DFT results

When bis(ethylcyclopentadienyl)ruthenium adsorbed on a full inhibitor layer of aniline (bound by aniline → C6H6N* + H*; 1.4 per nm²) on dehydrated a-SiO₂ (1.4 free OH nm⁻², strained and exposed Si) (A = 1.45 nm² per cell) is calculated with transition-state theory on HSE06-D3(BJ)//r2SCAN+rVV10 (remark: not checked against measurements; one patch of a glass that a learned potential made; the slab has a lower form; with estimated vibrations), the activation energy for molecular desorption from the Arrhenius equation at 250 °C is 0.94 eV, the base-10 logarithm of the rate constant for desorption of the intact molecule in s⁻¹ at 150 °C is 7.0, the base-10 logarithm of the rate constant for desorption of the intact molecule in s⁻¹ at 250 °C is 9.1 and the base-10 logarithm of the rate constant for desorption of the intact molecule in s⁻¹ at 350 °C is 10.6.

We ran rev-vdW-DF2//r2SCAN+rVV10 on the reaction Cl* + Si3H8 → H* + SiH(SiH3)2Cl on Si₀.₅Ge₀.₅(100)-(2×1):Cl (1 Cl per dimer atom) (A = 1.22 nm² per cell) (remark: r2SCAN+rVV10 missed its lab check on barriers; one random arrangement of the alloy) and found that its activation energy Ea referenced to the adsorbed state is 1.34 eV and its ETS relative to the separated reactants is 1.03 eV.

When tetrakis(ethylmethylamido)hafnium adsorbed on 2×1 reconstruction of Si(100) with one OH and one H coadsorbed on each dimer and OH at the same end of every dimer in a row (A = 1.18 nm² per cell) is calculated with r2SCAN+rVV10 (remark: crowded by its periodic images), the change in the surface-normal dipole moment per cell on adsorption, positive if its positive end is on the vacuum side is 0.01 e Å, the ΔZPE for adsorption is 0.07 eV and the harmonic entropy change of adsorption, ΔS_ads(250 °C, 1 bar) is -274 J/(mol K).

When the reaction C2F3O2* + H2 → CF3COOH + H* at a full inhibitor layer of CF3COOH (bound by CF3COOH → C2O2F3* + ½ H2; 6.3 per nm²) on bare Ru(0001) (1.57 nm² cell) is calculated with r2SCAN+rVV10 (remark: this method missed its lab check on layers' densities and losses), the activation energy Ea referenced to the adsorbed state is 0.93 eV, the ETS relative to the separated reactants is 0.31 eV, the E(adsorbed products) − E(separated reactants) is -0.28 eV, the E(separated products) − E(separated reactants) is 0.51 eV and the product desorption energy is 0.80 eV.

We ran transition-state theory on HSE06-D3(BJ)//r2SCAN+rVV10 on RuO4 adsorbed on rutile SnO₂(110), hydroxylated (terminal OH: 4.7 nm⁻², bridging OH: 4.7 nm⁻²) (A = 1.29 nm² per cell) (remark: not checked against measurements; sensitive to the slab's thickness) and found that its activation energy for molecular desorption from the Arrhenius equation at 250 °C is 0.41 eV, its base-10 logarithm of the rate constant for desorption of the intact molecule in s⁻¹ at 150 °C is 10.4, its base-10 logarithm of the rate constant for desorption of the intact molecule in s⁻¹ at 250 °C is 11.4, its base-10 logarithm of the rate constant for desorption of the intact molecule in s⁻¹ at 350 °C is 12.0 and its base-10 logarithm of the rate constant for desorption of the intact molecule in s⁻¹ at 450 °C is 12.4.

We ran optB88-vdW//r2SCAN+rVV10 on the reaction O-H* + MoO2Cl2 → O-MoO2Cl* + HCl at a full inhibitor layer of butylphosphonic acid (bound by BuPO3H2 → PC4H10O3* + H*; 2.8 per nm²) on model of the native oxide film on cobalt, wurtzite CoO(0001) with bridging OH at a surface density of 5.7 nm⁻² (A = 1.40 nm² per cell) (remark: not checked against measurements; other bonds change too; this method nearly closes the oxide's gap) and found that its E(adsorbed products) − E(separated reactants) is -1.00 eV and its E(separated products) − E(separated reactants) is -0.49 eV.

We ran transition-state theory on optB88-vdW//r2SCAN+rVV10 on bis(ethylcyclopentadienyl)ruthenium adsorbed on a full inhibitor layer of aniline (bound by aniline + OH* → C6H6N* + H2O; 4.6 per nm²) on hydroxylated monoclinic HfO2(-111), with 2.3 terminal OH and 2.3 bridging OH per nm² (1.31 nm² cell, gas at 10 Pa) (remark: not checked against measurements; with estimated vibrations) and found that its log10 of the equilibrium fractional coverage of the molecular (non-dissociated) precursor state at 250 °C, ignoring its reactions is -7.6.

We ran transition-state theory on optB88-vdW//r2SCAN+rVV10 on the reaction MoO2Cl2 → MoO2Cl* + Cl* at a full inhibitor layer of aniline (bound by aniline → C6H6N* + ½ H2; 3.7 per nm²), less one molecule per cell, on bare Cu(110) (1.08 nm² cell, gas at 10 Pa) (remark: not checked against measurements; an upper limit; with estimated vibrations) and found that its base-10 logarithm of the per-site net rate in s⁻¹ at 250 °C, assuming no competing reactions is 4.2, its base-10 logarithm of the per-site net rate in s⁻¹ at 400 °C, assuming no competing reactions is 4.1 and its base-10 logarithm of the per-site net rate in s⁻¹ at 550 °C, assuming no competing reactions is 1.6.